r2SCAN+rVV10 run on ZrSeS (space group P3̄m1) finished: ρ_calc = 4.63 g/cm^3, E_hull (compound itself excluded from the hull) = 6 meV/atom
r2SCAN+U run on Cs4NiO5 (space group Cm) (remark: the magnetic order is undecided) finished: net magnetic moment μ = 0.10 Bohr magnetons per atom
PBE run on Th₂MnAl₄ intermetallic (space group Cmcm) finished: atomic volume = 21.9 Å^3/atom
r²SCAN run on sodium technetium fluoride (Na₂TcF₆) (space group P4₂/mnm) finished: ρ_calc = 3.41 g/cm^3, E_hull (compound itself excluded from the hull) = -94 meV/atom, cohesion energy = 4.32 eV per atom
r²SCAN run on UTaCN (space group Pnma) finished: atomic volume = 13.0 Å^3/atom
HSE06 run on sodium thallium lead oxide (NaTlPbO₂) (space group P2₁/m) finished: calculated minimum direct energy gap = 2.46 eV
r²SCAN run on molybdenum boride (MoB₂) (space group P6₃/mmc), spin-paired calculation finished: shear elastic modulus = 236 GPa, Young's modulus (Y) = 558 GPa; vs lab value: MoB2 (phase not stated): Young's modulus = 569 GPa
r²SCAN run on zirconium tantalum boride (ZrTaB₅) (space group C2/m) finished: ρ_calc = 8.34 g/cm^3, E_hull (compound itself excluded from the hull) = 36 meV/atom, cohesion energy = 7.10 eV per atom, density of states at the Fermi level = 0.14 per eV per atom
HSE06 run on LaAgCd2Te4 (space group P3m1) finished: calculated minimum direct energy gap = 1.80 eV
r²SCAN run on scandium copper silicide (ScCuSi) (space group P6₃/mmc) finished: net magnetic moment μ = 0.00 Bohr magnetons per atom
r2SCAN+rVV10 run on Bi2PdO4 (space group P4mm) finished: E_f = -0.97 eV per atom
r²SCAN run on NaPtBi (space group P4/nmm) finished: ρ_calc = 9.33 g/cm^3, cohesion energy = 3.31 eV per atom, density of states at the Fermi level = 0.60 per eV per atom
PBE run on sodium lithium beryllium chloride (NaLiBeCl₄) (space group Ama2) finished: ρ_calc = 1.90 g/cm^3, E_hull (compound itself excluded from the hull) = 23 meV/atom, cohesion energy = 3.42 eV per atom
r²SCAN run on Y₃Si₂O₈Cl (space group Pnma) finished: ρ_calc = 4.29 g/cm^3, E_hull (compound itself excluded from the hull) = -17 meV/atom, cohesion energy = 6.77 eV per atom
r2SCAN+U run on K3YCr2O6 (space group C2/m) (remark: the magnetic order is undecided) finished: largest local moment = 2.52 μ_B, magnetization = 0.44 T, energy gain of the FM state over the most stable alternative spin configuration = 0.0 meV per magnetic atom
r2SCAN+U run on MnAsO₄ (space group C2/c) finished: energy gain of the FM state over the most stable alternative spin configuration = 3 meV per magnetic atom